Computed values

1. Langmuir-Hinshelwood step hfac* + N2H4* → Hhfac* + NH2NH* on Rh(100), Hhfac: hexafluoroacetylacetone (enol), hfac: hexafluoroacetylacetonate: harmonic transition-state theory on optB88-vdW//rev-vdW-DF2 (remark: the same calculation in rev-vdW-DF2 missed its lab check on barriers; a lower minimum lies just before the saddle) log10 of the forward rate constant in s⁻¹ (200 °C, per site at unit coverages) 12.0, log10 of the forward rate constant in s⁻¹ (300 °C, per site at unit coverages) 12.0, log10 of the forward rate constant in s⁻¹ (400 °C, per site at unit coverages) 12.1
2. elementary step BHN(C(CH3)(NCH3))(CH3)* → BH* + Me-amd* on the (10-11) surface of ruthenium, Me-amd: N,N'-dimethylacetamidinate: harmonic transition-state theory on r²SCAN+rVV10//rev-vdW-DF2 (remark: the same calculation in rev-vdW-DF2 missed its lab check on barriers) log10 of the forward rate constant in s⁻¹ (200 °C) 2.7, log10 of the forward rate constant in s⁻¹ (300 °C) 4.8, log10 of the forward rate constant in s⁻¹ (400 °C) 6.2, log10 of the backward rate constant in s⁻¹ (300 °C, per site at unit coverages) 2.7
3. reaction MoHCp2* → MoH(Cp)* + (Cp)* on Mo(321): harmonic transition-state theory on RPBE//rev-vdW-DF2 (remark: an adsorbate's ring lies on the surface, and has nearly left its metal) log10 of the forward rate constant in s⁻¹ (200 °C) 11.1, log10 of the forward rate constant in s⁻¹ (300 °C) 11.4, log10 of the forward rate constant in s⁻¹ (400 °C) 11.7
4. reaction Ir(C2H4)2(Cp)* → Ir(C2H4)2* + (Cp)* on Ir(211) precovered with 5.5 H per nm², supercell area of 1.82 nm²: harmonic transition-state theory on optB88-vdW//rev-vdW-DF2 (remark: the same calculation in rev-vdW-DF2 missed its lab check on clean surfaces' barriers; an adsorbate's ring lies on the surface, and has nearly left its metal; the barrier may be far too high, as the path may not begin at the reactant's lowest pose; may be too fast, as any rise to the separated fragments isn't counted) log10 of the forward rate constant in s⁻¹ (200 °C) -1.1, log10 of the forward rate constant in s⁻¹ (300 °C) 1.2, log10 of the forward rate constant in s⁻¹ (400 °C) 2.9